{"compound": "NbPd3", "space_group": "P63/mmc", "method": "r2SCAN meta-GGA", "bulk modulus K [GPa]": 214}
{"compound": "InGa3Se4", "space_group": "Pm-3m", "method": "GAM", "bulk modulus K [GPa]": 38}